Computed values

ordered In<sub>0.4</sub>Ga<sub>0.6</sub>As<sub>0.8</sub>P<sub>0.2</sub> (space group No. 8)
functional: r²SCAN
E<sub>form</sub>: -0.42 eV atom⁻¹

LiKCsSb (space group No. 160)
functional: HSE06
remark: doubtful: two programs disagree under PBEsol
cell parameter along the c axis: 21.61 Å

Cr2AlB (space group P63/mmc), +1.6% uniaxial strain along [11-20]
functional: SevenNet-0 (machine-learned potential)
volume: 10.9 Å^3/atom

SnCaSc<sub>2</sub>O<sub>6</sub> (space group No. 146)
functional: r²SCAN
directional harmonic mean hole mass ⟨1/m<sub>h</sub>*⟩⁻¹: 2.681 mₑ